First-principles data

formula	case	functional	mean length of its Cl-Hf bonds to the surface (before the kick) [Å]	Bader charge of the kicked Cl (before the kick) [e]	mean Bader charge of the Hf bonded to it (before the kick) [e]
chlorinated monoclinic HfO2(-111), with 2.3 terminal Cl and 6.9 bridging Cl per nm²	recoil ejection of Cl from the surface, kick along the outward normal to the Cl atom, which has 2 Cl-Hf bonds to the surface and lies 0.69 Å below the highest atom, 1.31 nm² cell at 0 K	r²SCAN	2.56	-0.64	2.57